At the HSE06 on r2SCAN geometries level, a Ga atom (bonded to 4 O; 3.27 Å from the defect) at an O vacancy holding two H (charge 0; as two H on metals; the missing O was bonded to 2 In and 1 Zn; nearest metals In at 2.0 Å, Zn at 2.1 Å, In at 2.1 Å, Zn at 3.6 Å and Zn at 3.6 Å) in low-density a-InGaZnO4 model with ρ = 5.53 g·cm⁻³ (remark: such values missed their lab check; a learned potential made the glass) shows a ⁷¹Ga quadrupolar coupling constant C_Q of -21.9 MHz.